SrSn4Se3S2 (Immm) by DFT-PBEsol (remark: doubtful: the cell and its end members may not have kept one structure) → excess enthalpy over a mechanical mixture of Immm SrSn$_{4}$Se$_{5}$ and Immm SrSn$_{4}$S$_{5}$ -0.947 meV atom⁻¹
zircon-type LuVO4 (I41/amd), +2.4% biaxial strain in the (001) plane, other dimensions held by OFR2 → calculated minimum vertical band gap 3.102 eV [experimental value: unstrained LuVO4 (I41/amd): band gap = 3.8 eV (single crystal)]